DFT results

According to rev-vdW-DF2, NH2 adsorbed on PF3-precovered Mo(110) with 3.6 PF3 per nm² (periodic surface cell of 1.12 square nanometres) has an adsorbate net charge from Bader charge analysis of -0.45 e, a work function change upon adsorption, ΔΦ of -0.02 eV and a top harmonic vibrational frequency of the adsorbed species of 3406 1/cm.

At the PBEsol ΔSCF on HSE06 geometries level, an Al atom (bonded to 5 O at 1.78 to 2.02 Å; 4.0 Å from the defect's centre; 0.1 Å into the amorphous InGa3Zn2O8 from the interface) at an O vacancy with added S (charge +6; 0.3 Å into the amorphous InGa3Zn2O8 from the interface) in a stack of bilayer of a-Al2O3 on top of a-InGa3Zn2O8 (remark: atoms' shifts narrowly missed their lab check; one small model of the interface; includes a wider rearrangement of the stack; an unsure alignment; atoms move off their sites; the passivant doesn't stay bonded at the defect; the frozen core made Al's shifts 12% off in test molecules; includes this model's interface dipole) shows an Al 2p CLS vs. mean BE inside defect-free a-Al2O3 of 0.52 eV, an Al 2p ΔBE (initial-state part, ref. mean BE inside a-Al2O3 without the defect) of 0.75 eV and a final-state shift ΔE_FS(Al 2p) vs. the mean line inside a-Al2O3 without the defect of -0.23 eV.

At the r2SCAN+rVV10 level, the reaction Sn-O + H2 → Sn-H + H-O of one molecule with one Sn-O bond in amorphous phase of ZnSnO3 (once reacted, for a typical 2 Å bond whose attacked Sn has 5 O neighbours and whose leaving O has 2 Sn and 1 Zn neighbours at 126° and 132° to the bond) (remark: a learned potential made the glass; reducing the cations instead may be far more favourable; the attacked bond doesn't fully break) shows a Bader charge on the attacked Sn atom of 2.34 e, a leaving O Bader charge of -1.31 e, a Bader charge of the molecule-derived attacking H of -0.35 e and a q_Bader(transferred H) of 0.64 e.

At the RPBE//rev-vdW-DF2 level, AlH(CH3)2 adsorbed on the mixed aluminum/scandium-terminated (111) face of Al3Sc already covered with 8.6 CH3 species per square nanometer (periodic surface cell of 1.16 square nanometres) (remark: the same calculation in rev-vdW-DF2 missed its lab check on clean surfaces; an adsorbed state may be short-lived; it binds differently on the clean surface) shows a ΔE_ads relative to the clean surface (positive = weaker adsorption) of 0.92 eV.

At the one-shot HSE06 on r2SCAN+rVV10 orbitals and geometries level, a vacuum-separated Hf0.5Zr0.5O2 (001) slab containing 6 cation layers and constructed from the monoclinic structure (space group P21/c) (Hf/Zr planar ordering, 2×1 surface supercell, bare, 2 Ga_Hf and 1 V_O per 53 Å² cell, dopants in the central layers) (remark: not checked against measurements; the doped film is only metastable) shows a solution energy per gallium atom from β-Ga2O3, releasing monoclinic HfO2 of 0.855 eV per Ga.

According to DFT-r2SCAN, a Ca–F defect pair (Ca_Ga–F_i) in GaN (charge -2, Cs symmetry, local vibrational mode: the 3rd highest of 8 found about its light atoms, mostly of atoms other than the defect's F) (remark: further local modes may be missing) has a fraction of the mode's kinetic energy on an N atom 2.33 Å from the defect's F (larger fraction of 2 such atoms) of 0.39, a fractional contribution to the mode's kinetic energy from the smaller contributor of 2 nitrogen atoms 2.33 Å from the defect's fluorine of 0.39 and a fractional contribution of the defect's fluorine atom to the kinetic energy of the mode of 0.06.

According to LAK on r2SCAN geometries, an O atom (bonded to 2 In and 2 Zn; 3.99 Å from the defect) at an O vacancy with one H 3.3 Å away (charge -1; as H on metal; the missing O was bonded to 3 In and 1 Zn; the metals nearest to the vacant site are In at 1.8 Å, In at 1.9 Å, In at 2.0 Å, In at 3.4 Å and In at 3.5 Å) in amorphous indium zinc oxide with an atomic In:Zn ratio of 2:1 (remark: such values missed their lab check; a learned potential made the glass; metals trap two of the electrons, and in HSE06 such forms are almost never as stable as charge +1) has a C_Q (e²qQ/h) of ¹⁷O of 2.07 MHz.

According to r2SCAN+rVV10 on rev-vdW-DF2 geometries, an ordered monolayer of the carboxylic acid C8H8O2 (R-COOH → RCOO* + ½ H2, R = benzyl) on bare RuAl(110) (remark: not checked against measurements; r2SCAN+rVV10's magnetism here may be an artefact; a small difference, which magnifies errors; at one density or more, a ring has leant over, and binds through its carbons) has a reaction energy per additional molecule as coverage goes from 3.19 to 3.99 nm⁻² (negative if favourable) of -0.6 eV.